First-principles data

Formula & Space group & Functional & Mean atomic volume [A^3/atom] \\
\hline
rhombohedral BaMgSeTe & R3m, no. 160 & PET-OMat-S (machine-learned potential) & 31.7 \\